Computed values

Formula	Symmetry	System	Method	Remark	Result
cubic YMg2La	No. 225	-	PET-OMat-S (machine-learned potential)	-	atomic volume 29 Å3/atom
ScInTe2	R-3m	-	HSE06	-	computed band gap 0.0 eV
cubic Co3Ga	No. 221	(001) in-plane biaxial strain of +1%	WC	-	net magnetization 1.0 μB per atom
triclinic C8H6N2O2Se4	No. 2	(100) in-plane biaxial strain of +1.6%	rVV10	-	atomic volume 13 Å3/atom
orthorhombic TlVF8	No. 38	uniaxial [001] strain of +2%	PBEsol	-	computed band gap 1.5 eV
Ca2CrO4	I4/mmm	+1.5% shear strain between [110] and [001]	LDA	-	net magnetization 0.3 μB per atom
trigonal In6AsN5	No. 157	-	SevenNet-l3i5 (machine-learned potential)	-	formation energy from the elements 0.1 eV atom⁻¹
monoclinic ZrMnO4	No. 14	at p = 1.5 GPa	r2SCAN	doubtful	conduction-band effective mass 0.67 m_e
rhombohedral Co2Pb5	No. 166	at the lattice parameters of Pt2Pb5	HSE06	-	computed band gap 0.0 eV
orthorhombic Cr2OSBr2	No. 59	-	r2SCAN+rVV10	-	net magnetization 1.0 μB per atom
tetragonal ordered Zr0.8Ti0.2Mg	No. 123	(001) in-plane biaxial strain of +2%	r2SCAN	-	ε⊥ (normal to the (001) plane) -2.752 %
AuAsTe	C2/c	-	rMS-RPBEl	doubtful: it includes the strain energy of another functional's geometry	formation energy from the elements -0.1 eV atom⁻¹
Pd4Ge	P4/nbm	-	HSEsol	doubtful	density of states within about 0.2 eV of the Fermi energy 0.325 states/eV per atom
KNbO3	Amm2	+4.5% shear strain between [001] and [100]	PBEsol	doubtful	hole effective mass (harmonic mean over directions) 1.576 m_e
orthorhombic carbon diselenide (CSe2)	No. 60	at p = 6 GPa	r2SCAN+D3(BJ)	-	a-axis length 5.516 angstrom; length of lattice vector b 7.047 angstrom; lattice parameter c 6.549 angstrom; mass per unit volume 4.435 g/cm^3; mean nearest-neighbour distance 1.685 angstrom; average distance from the Se site to its first coordination shell 1.685 angstrom
trigonal NbW2S3Se3	No. 156	-	rev-vdW-DF2	-	atomic volume 20 Å3/atom
orthorhombic CoNi4Fe3	No. 35	-	r2SCAN	-	density of states within about 0.2 eV of the Fermi energy 0.730 states/eV per atom; spin polarization near EF -64.22 %; max. atomic spin moment ms 2.907 Bohr magnetons
hexagonal Ti4PbSiC2	No. 187	-	HSE06	-	density of states within about 0.2 eV of the Fermi energy 0.312 states/eV per atom
monoclinic BaAg2GeS3Se	No. 4	(100) in-plane biaxial strain of -2%	PBEsol	-	atomic volume 24 Å3/atom
monoclinic Nb3V3Fe2	No. 12	-	PET-OMat-S (machine-learned potential)	-	bulk modulus K 181 GPa
monoclinic Sc4SnAsTe2	No. 10	at the lattice parameters of Sc4GeAsTe2	HSE06	-	density of states within about 0.2 eV of the Fermi energy 0.284 states/eV per atom; G_Hill 50.11 GPa; Young's modulus E in the Hill approximation 126.2 GPa; νH 0.259; vL (polycrystal) 5.205 km s⁻¹; transverse sound velocity vt of the polycrystalline aggregate 2.968 km s⁻¹
MoCr4Al	F-43m	-	PET-OMat-S (machine-learned potential)	-	softest optical mode frequency at q = 0 (negative if unstable) 195.2 1/cm
Rb2TaNbO6	Imm2	+2.25% shear strain between [010] and [100]	WC	doubtful	hole effective mass (harmonic mean over directions) 1.615 m_e
Sn7S2Se2Te3	C2/m	+1.5% uniaxial strain along [100]	PBEsol	-	a-axis length 19.04 angstrom; length of lattice vector b 4.258 angstrom; lattice parameter c 10.30 angstrom; mass per unit volume 6.131 g/cm^3; mean nearest-neighbour distance 2.934 angstrom; shortest Sn nearest-neighbour distance 2.851 angstrom
tetragonal FePd6Ru	No. 123	-	MACE-MPA-0 (machine-learned potential)	-	C44 112.1 GPa; νH 0.307; vL (polycrystal) 5.067 km s⁻¹; transverse sound velocity vt of the polycrystalline aggregate 2.674 km s⁻¹; Debye temperature ΘD from the average sound velocity 361.9 K
tetragonal ZnSc2CSn	No. 123	-	BEEF-vdW	-	density of states within about 0.2 eV of the Fermi energy 0.208 states/eV per atom; G_Hill 68.49 GPa; Young's modulus E in the Hill approximation 166.0 GPa; C11 196.1 GPa; C12 34.04 GPa; C13 60.05 GPa
trigonal Hf2SnS4Se2	No. 156	(0001)-plane biaxial strain: +1.5%, cell clamped out of plane	r2SCAN+rVV10	-	strain energy per atom 5.262 meV per atom; average in-plane normal stress (+ tensile, − compressive) 2.409 GPa
BaTeF6	C2	-	PBEsol	doubtful	mean nearest-neighbour distance 2.124 angstrom; average Te-site bond length (4 nearest neighbors) 1.975 angstrom
orthorhombic CaMg2Ir	No. 63	-	vdW-DF2	-	atomic volume 23 Å3/atom
orthorhombic SrCd2YTe4	No. 74	Imma configuration, 62% heteroatomic pairs	MACE-MPA-0 (machine-learned potential)	-	transverse sound velocity vt of the polycrystalline aggregate 1.639 km s⁻¹; Debye temperature ΘD from the average sound velocity 172.1 K
rhombohedral InSbS2	No. 160	(0001) in-plane biaxial strain of +0.75%	r2SCAN+rVV10	-	a-axis length 3.930 angstrom; lattice parameter c 23.13 angstrom; mass per unit volume 4.842 g/cm^3; mean nearest-neighbour distance 2.779 angstrom; shortest Sb nearest-neighbour distance 2.684 angstrom; maximum first-shell bond length around antimony 2.867 angstrom
triclinic copper metavanadate (CuV2O6)	No. 2	uniaxial [001] strain of +2%	TASK	-	net magnetization 0.1 μB per atom